DFT results

Within HSE06 hybrid DFT, Pd5Sn (space group Cmmm) (remark: doubtful: it includes the strain energy of another functional's geometry) is found to have a formation energy of -0.5 eV/atom.
monoclinic Ta₂NbMo₈ (space group C2/m) was studied in HSE06 hybrid DFT (remark: doubtful: it includes the strain energy of another functional's geometry), where its formation energy equals -0.1 eV/atom.